First-principles data

## ZnCd3Te4 in Pm-3m
PET-OMAD-S (machine-learned potential) results
remark: doubtful: the cell and its end members may not have kept one structure
energy of mixing from CdTe and ZnTe in the Fm-3m structure: 20.47 meV/atom